Simulation summary

r²SCAN gives CoIr2Ni3Si6 (space group P4mm) (remark: doubtful: the result may have an error that comes from the set-up or the analysis) a first-shell ⟨d⟩ at the Ir site of 2.541 angstrom.

GGA-PBEsol gives Pu2Ir (space group P-62m) (remark: doubtful: the result may have an error that comes from the set-up or the analysis) a first-shell ⟨d⟩ at the Ir site of 2.874 angstrom.